First-principles data

GaAl3N4 in No. 6, point defect Mg_Ga; r²SCAN with HSE06 band edges (remark: further charges may be stable); (0/1−) charge transition level above the VBM: 0.99 eV; (0/1−) charge transition level below the CBM: 3.94 eV